DFT results

According to PBEsol, the (001) surface plane of Ta5Nb6Pd in Immm (slab thickness = 20.6 Å) has an electron work function of 4.68 eV.
According to r2SCAN, a (001)-cut slab of MoIr2 (film thickness ca. 11 Å, {0001} surface in the underlying hexagonal setting, Co substitution at the outermost Ir positions) (remark: doubtful) has an electron work function of 4.38 eV.
At the r2SCAN level, the (100) surface plane of TiW2Mn in P4/nmm (slab thickness = 6.5 Å) (remark: doubtful: a missing or small moment may come from starting with too little spin, or none) shows an electron work function of 4.72 eV.
According to HSE06, the (100) surface plane of In2AlSb3 in Cmc21 (slab thickness = 8.9 Å) has an electron work function of 4.56 eV.
At the PBEsol level, the (110) surface plane of Au6Ag2Ge in Cmmm (slab thickness = 13.8 Å) shows an electron work function of 5.00 eV.
According to PBEsol, the (11-20) surface of Ag3Cu in P-6m2 (8.4 Å film) has an electron work function of 4.30 eV.
At the PBEsol level, the (11-20) surface plane of V2CGe in R3m (slab thickness = 4.4 Å) shows an electron work function of 3.88 eV.
At the PBEsol level, a (101)-cut slab of WRh3Al2 (t_film ≈ 11 Å, surface ∥ parent {301}_tet, Ga replacing the outermost Al) shows an electron work function of 4.19 eV.
At the PBEsol level, the (100) surface plane of BaMgCu in P4/nmm (slab thickness = 10.8 Å) shows an electron work function of 2.95 eV.
At the HSE06 level, the (110) surface plane of MgIr2In in Fm-3m (slab thickness = 8.9 Å) shows an electron work function of 4.45 eV.
According to HSE06, the (001) surface plane of WPt2 in Cmcm (slab thickness = 9.0 Å) has an electron work function of 5.46 eV.
At the r2SCAN level, a (10-10)-cut slab of Ca2RhZn3 (around 9 Å in thickness, indices relative to the ordered structure's axes, outermost Ca exchanged for Y) shows an electron work function of 3.01 eV.
At the r2SCAN level, the (101) surface of Au5Cu4Ge in P4/mmm (6.1 Å film) shows an electron work function of 4.61 eV.
According to vdW-DF3-opt1, a (100)-cut slab of Pd2In3 (thickness of about 11 Å, with substitution of the outermost In by Tl) has an electron work function of 4.49 eV.
At the HSE06 level, the (010) surface plane of ordered NbNiGe0.5Si0.5 in Pmc21 (slab thickness = 21.3 Å) shows an electron work function of 4.13 eV.
At the r2SCAN level, the (001) surface of Rh3Ni4 in I4/mmm (12.2 Å film) shows an electron work function of 5.06 eV.